Calculated properties

## orthorhombic HfO2 in Pca21, substitutional Sr impurity at the Hf site complexed with a substitutional Sr impurity at the Hf site, charge -1, spin 1/2, about C1 symmetry, nucleus: Hf with 7 O at 2.04 to 2.22 Å, 2.1 Å from the atom with the most spin
r2SCAN on HSE06 geometries results
remark: the electron may be partly the host's own
Voronoi atomic spin population ρ: -0.011 electrons

## bare Ru(0001), C atom (bonded to 2 H, C and Si) of intact adsorbed (3-aminopropyl)triethoxysilane, coverage 0.63 per nm²
RPBE ΔSCF on r2SCAN+rVV10 geometries results
remark: its lab check passed, but had no case like this
C 1s core-level binding energy relative to E_F (calibrated against one experimental peak): 284.51 eV

## monoclinic ZrO2 in P21/c, substitutional N impurity at the O site complexed with a substitutional Ti impurity at the Zr site, charge +2, spin 1/2, on the O site with 3 Zr at a mean 2.09 Å, about C1 symmetry, nucleus: Zr with 7 O at 2.07 to 2.28 Å, 3.12 Å from the atom with the most spin
r2SCAN on HSE06 geometries results
remark: not checked against measurements
C_Q(⁹¹Zr): -40.2 MHz

## Si(001)-2×1 with adsorbed H on all spectator sites, band of the wag of BH2 bonded to Ge and Si (mixed with the bend of SiH bonded to B and two Si; one mode per cell) at the reacting site after the step BH3(g) → BH2* + H* (at the two atoms of one dimer (bare Si and bare Ge)), 2.4 nm² supercell
r2SCAN+rVV10 results
remark: other bonds also changed, which the equation doesn't show; the product may have lower forms
contribution of the assigned motion to the band: 72 %

## a 4-atom Zn cluster on bare wurtzite ZnO(10-10), unreacted with the surface
rev-vdW-DF2 results
remark: the same calculation in r2SCAN+rVV10 missed its lab check; the flat form isn't level
total energy difference, heaped or upright configuration minus flat-lying configuration: -0.22 eV

## interstitial hydrogen near the interface of a HfO2 layer on Ga-terminated GaAs(001), 0.1 Å into the amorphous HfO2 from interface 2, the lower cation-terminated (001) face of GaAs against HfO2, bonded to 1 O at charge +1, bonded to 1 Ga + 1 Hf at charge -1
HISS results
remark: one site in one model; shallow levels aren't counted
preferred charge state in the p-type limit (Fermi level at the GaAs VBM): 1 e
stable defect charge state at E_F = E_C of GaAs: -1 e

## Mg diffusion in fcc Al along the Σ3 (112) symmetric tilt grain boundary with tilt axis [1-10]
DFT-PBEsol results
remark: the same calculation in r2SCAN missed its lab check
activation energy for diffusion along [1-10] (including any defect formation energy): 0.97 eV
activation energy for diffusion along [11-1] (including any defect formation energy): 1.25 eV

## cubic AlMo3 in Pm-3n, bound B–vacancy pair, with the vacancy on the Al site,, B adjacent to 12 Mo
RPBE on rescaled r2SCAN geometries results
remark: not checked against measurements
ZPE-uncorrected E_bind(B_i–vacancy) with attraction taken as positive: 4.05 eV
zero-point-corrected vacancy binding energy E_bind of interstitial B (ZPE from r2SCAN, positive when binding is favorable): 4.12 eV

## layered hexagonal (held flat) AlN with Li on 4.17% of the cation sites and Si on 8.33% of the cation sites, stress-free, one quasi-random Al42Si4Li2N48 cell
DFT (LDA) results
remark: not checked against measurements
cell parameter a: 3.269 Å
c: 4.087 Å

## H-terminated Si0.5Ge0.5(100)-(2×1) (one H per dimer atom), band of the rock of CH2 bonded to C and N (mixed with the rock of CH3 bonded to C; 2 modes per cell) at the reacting site after the step Si-H* + Hf(NEtMe)4 → Si-Hf(NEtMe)3* + HNEtMe, 1.2 nm² supercell
DFT-PBEsol results
remark: one random arrangement of the alloy; the product may have lower forms
intensity-weighted band centre (harmonic): 764 cm⁻¹

## a-In–Ga–Zn–O with cation ratio In:Ga:Zn = 2:3:1, Zn atom (bonded to 4 O; to 5 O without the defect; 2.75 Å from the defect) at interstitial H (charge +1; as a hydroxyl; nearest metals Ga at 2.5 Å, Ga at 2.6 Å, Ga at 2.6 Å, Zn at 2.7 Å and In at 2.8 Å)
DFT (r2SCAN) results
remark: such values missed their lab check; a learned potential made the glass
⁶⁷Zn C_Q: 21.0 MHz
EFG asymmetry parameter η: 0.69

## In-Ga-O in the amorphous phase (In:Ga at. ratio 1:5), O atom (bonded to 1 In and 2 Ga; 3.19 Å from the defect) at an O vacancy holding one H (charge -1; as H on metal; the missing O was bonded to 1 In and 2 Ga; nearest metals Ga at 1.6 Å, In at 1.7 Å, Ga at 2.2 Å, Ga at 3.3 Å and In at 3.4 Å)
DFT (r2SCAN) results
remark: such values missed their lab check; a learned potential made the glass; metals trap two of the electrons, and in HSE06 such forms are almost never as stable as charge +1; includes a lasting rearrangement of the glass; the sign means little, as η is near 1
¹⁷O quadrupolar coupling constant C_Q: -5.82 MHz
EFG asymmetry parameter η: 0.98

## In-Zn-O in the amorphous phase (In:Zn at. ratio 1:2), Zn atom (bonded to 5 O and 1 H; to 6 O without the defect; 1.72 Å from the defect) at interstitial H (charge -1; as H on metal; nearest metals Zn at 1.7 Å, Zn at 1.7 Å, Zn at 2.6 Å, Zn at 2.7 Å and Zn at 2.9 Å)
HSE06 on r2SCAN geometries results
remark: such values missed their lab check; a learned potential made the glass; usually not the lowest form at this charge; includes a lasting rearrangement of the glass
⁶⁷Zn C_Q: -23.6 MHz

## hexagonal BN, substitutional C impurity at the N site complexed with a B-site vacancy, at the measured lattice, charge -1, spin 1/2, about C1 symmetry, nucleus: B with 2 N at 1.44 to 1.55 Å and 1 C at 1.69 Å, 1.69 Å from the atom with the most spin
hybrid DFT (HSE06) results
remark: a lower, rearranged state exists; in a test radical the isotropic part was over 25% off the all-electron value
smallest-magnitude principal value of the ¹¹B hyperfine tensor: -19.2 MHz
intermediate-magnitude principal value of the ¹¹B hyperfine tensor: -24.0 MHz
¹¹B hyperfine tensor eigenvalue of largest magnitude: -28.1 MHz
core contribution to A_iso(¹¹B): -1.93 MHz

## bond scission of adsorbed CH3C(CH3)NCCH3 that gives CH3C(CH3)N* and CH3C* on the Al-terminated (10-11) surface of Ni2Al3
rev-vdW-DF2 results
d_TS(C-N), breaking bond: 1.91 Å
ν_imag of the transition state (magnitude, slab frozen): 408 cm⁻¹
net Bader charge of the adsorbate at the transition state: -2.35 e
ZPE difference between transition state and initial state: -0.11 eV

## In-Zn-O in the amorphous phase (In:Zn at. ratio 5:1), O atom (of a hydroxyl; neighbours In at 2.18 Å (which has 6 O), In at 2.29 Å (6 O), In at 2.56 Å (6 O); H at 0.975 Å; 0.97 Å from the defect) at interstitial H (charge +1; as a hydroxyl; nearest metals Zn at 2.5 Å, In at 2.6 Å, In at 2.7 Å, In at 2.9 Å and In at 3.1 Å)
r2SCAN with half a core hole results
remark: such values missed their lab check; a learned potential made the glass
O K-edge XAS onset shift vs. the same atom in the defect-free structure: 1.86 eV
centre-of-gravity shift of the O K-edge absorption spectrum with respect to the same atom in the defect-free cell: 1.41 eV

## single F-for-O substitution in a low-density model of amorphous InGaZnO4 at 5.53 g/cm³, O site with d(O–Ga) = 1.90 Å, d(O–Zn) = 2.02, 2.12 Å and d(O–In) = 2.11 Å in the defect-free cell, ε_F at CBM, μ = ½E(F2) and ½E(O2)
HSE06 (relaxed in HSE06) results
remark: a learned potential made the glass; not checked against measurements; one site in one model; it settled at another place or with other bonds
charged-state formation energy (q = +1): -1.02 eV

## Nb atom inserted into amorphous W50Si20N30, initially placed in the largest voids and relaxed, averaged over sites
PBEsol on r2SCAN geometries results
remark: the same calculation in r2SCAN missed its lab check; a learned potential made the glass; single hops understate the barrier to diffusion
lowest hopping barrier (single jump): 1.95 eV

## Ga-Zn-O in the amorphous phase (Ga:Zn at. ratio 2:1), O atom (bonded to 3 Ga; 2.99 Å from the defect) at an O vacancy holding one H (charge +1; as H on metal; the missing O was bonded to 2 Ga and 1 Zn; nearest metals Ga at 1.7 Å, Zn at 3.0 Å, Ga at 3.0 Å, Ga at 3.2 Å and Ga at 3.5 Å)
DFT (r2SCAN) results
remark: not checked against measurements; a learned potential made the glass; includes a lasting rearrangement of the glass; without the cell's charged background, about 0.2 eV higher per unit of positive charge; with the core hole its sign may differ
O 1s binding energy shift in the initial-state approximation, relative to the O mean in the pristine film: 0.25 eV
initial-state oxygen 1s core-electron binding energy minus that of the same atom without the defect: -0.16 eV

## Pb dopant on the Ba sublattice at the (100)-plane 180° domain wall in tetragonal BaTiO3, under SrTiO3 epitaxial constraint on a and b, charge state 0, defect at (0, 0, 0) in paraelectric-cell coordinates, wall area per defect 65 Å², wall advancing as a flat plane
r2SCAN+rVV10 results
remark: not checked against measurements; the defect partly reverses its neighbours
easier-direction activation barrier for a domain-wall step across the defect: 0.268 eV
E_b (wall step through the defect, harder direction): 0.386 eV
overall energy barrier for the domain wall to pass the defect, easier direction: 0.386 eV
overall energy barrier for the domain wall to pass the defect, harder direction: 0.386 eV

## Ge(100)-2×1 saturated with one SH and one H per dimer (SH groups aligned on one side of the row), band of the bend of GeH bonded to three Ge (2 modes per cell) at the reacting site before the step S-H* + MoO2Cl2 → S-MoO2Cl* + HCl, 1.3 nm² supercell
DFT-PBEsol results
remark: not checked against measurements
IR intensity per cell with the field normal to the surface: 0.1 km/mol

## cubic InP in F-43m, P on the In site complexed with an In-site vacancy, charge state -1
DFT (r2SCAN) results
Bader charge on a single P atom at 4.1 Å from the defect centre: -0.68 e
Bader charge on a single P atom at 4.2 Å from the defect centre: -0.58 e
mean Bader charge on 4 In atoms at 5.4 Å from the defect centre: 0.79 e
Bader charge on a single In atom at 6.1 Å from the defect centre: 0.80 e

## a-In–Ga–Zn–O with cation ratio In:Ga:Zn = 3:2:1, O atom (bonded to 4 In; 3.63 Å from the defect) at an O vacancy (charge 0; the missing O was bonded to 3 In and 1 Zn; nearest metals In at 1.9 Å, Zn at 1.9 Å, In at 2.1 Å, In at 3.2 Å and Zn at 3.5 Å)
LAK on r2SCAN geometries results
remark: such values missed their lab check; a learned potential made the glass; it may ionize in a larger cell
¹⁷O quadrupolar coupling constant C_Q: 2.33 MHz

## the aqueous oxidation of the Si-Ge bond of SiH3-GeH3 (a cluster model of SiGe) by peracetic acid with HF, 3 further explicit waters, etchant at 1 mol/L, its parts already together, one-step oxidation
ωB97M-V/C-PCM//B3LYP-D4 results
remark: this method missed its lab check; the change with temperature is unreliable; ωB97M-V's barriers for Ge and SiGe are far above those from measured etch rates
log10(k_Eyring/s⁻¹) per bond at 80 °C with 1 mol/L pre-associated etchant: -7.0

## hexagonal GaN in P63mc, Be interstitial at the c-screw threading dislocation, b = [0001], line direction [0001], lowest-energy core found, one defect every 10.4 Å along the line
DFT (r2SCAN) results
remark: this method missed its lab check in Si
defect–dislocation binding energy at E_F = E_V + 1.02 eV, positive for attraction: 2.64 eV
defect–dislocation binding energy at E_F = E_V + 2.25 eV, positive for attraction: 5.10 eV

## reaction Ti(CH3)Cp2* → Ti(CH3)(Cp)* + (Cp)* on Si/Ti-terminated C54-TiSi2(131) (axes a < b < c)
harmonic transition-state theory on RPBE//rev-vdW-DF2 results
base-10 logarithm of the per-site reverse rate constant in s⁻¹ at 300 °C and unit coverages: -2.5

## gas-phase oxidative addition Rh(EtCp)(CO) + GeH4 → RhH(EtCp)(GeH3)(CO)
collision theory for hard spheres 5 Å across results
remark: not checked against measurements; no saddle was found, and the real rate may be far lower; may be far slower at low pressure
log10 k_∞ at 100 °C (upper limit, k_∞ in cm³ molecule⁻¹ s⁻¹): -9.5
log10 k_∞ at 200 °C (upper limit, k_∞ in cm³ molecule⁻¹ s⁻¹): -9.5
log10 k_∞ at 300 °C (upper limit, k_∞ in cm³ molecule⁻¹ s⁻¹): -9.4
log10 k_∞ at 400 °C (upper limit, k_∞ in cm³ molecule⁻¹ s⁻¹): -9.4

## hydrogen at an interstitial site near the junction of orthorhombic-phase HfO2(100) and amorphous SiO2, d = 1.5 Å from interface 2 into a-SiO2, bonding: 1 O (q = +1), 1 Hf + 1 Si (q = -1)
hybrid DFT (HSE06) results
remark: one site in one model; the H stays a proton, with its electrons on the stack's own atoms
net magnetic moment (spin only) in charge state 0: 1 μ_B
H–O bond length, the shortest bond of the H atom, in charge state 0: 0.963 Å
intrinsic atomic orbital (IAO) partial charge of H in charge state 0: 0.38 e
highest Hirshfeld atomic spin density, on Si, q = 0: 0.57 μ_B

## extra Ni atom in porous organosilicate glass (SiCOH) with two methyl groups to three Si, charge 0 e, most stable site in each amorphous cell, cell-averaged
PBEsol on r2SCAN geometries results
remark: not checked against measurements; the glass is a bond-switching model
solution energy referenced to bulk Ni: 2.91 eV
solution energy referenced to the isolated Ni atom: -2.55 eV

## cubic ZnTe, Pt interstitial
hybrid DFT (HSE06) results
remark: a lower state may be missing; spin-orbit coupling matters here, and is left out; less sure for a partly filled d or f shell; this method missed its lab check
charge-state transition level (0/+1) referenced to the VBM: 0.21 eV
donor ionization energy (0/+1): 2.11 eV

## gaseous As(NH2)2, name: diamidoarsenic
G0W0@ωB97X-D3(BJ)//ωB97X-D3(BJ) results
remark: not checked against measurements
ionisation energy of occupied level 1, counted from the highest, degenerate levels grouped: 7.1 eV
ionisation energy of occupied level 2, counted from the highest, degenerate levels grouped: 9.3 eV
ionisation energy of occupied level 3, counted from the highest, degenerate levels grouped: 9.8 eV
ionisation energy of occupied level 4, counted from the highest, degenerate levels grouped: 10.9 eV
ionisation energy of occupied level 5, counted from the highest, degenerate levels grouped: 11.6 eV
ionisation energy of occupied level 6, counted from the highest, degenerate levels grouped: 12.2 eV

## gaseous IrCp(CO)(NCMe), name: (acetonitrile)(carbonyl)(cyclopentadienyl)iridium
ωB97X-D3(BJ) results
Hirshfeld charge on Ir: 0.13 e
net Hirshfeld charge on the C₅H₅ ligand: 0.05 e
Hirshfeld fragment charge of CO: -0.06 e
q_Hirsh(MeCN): -0.12 e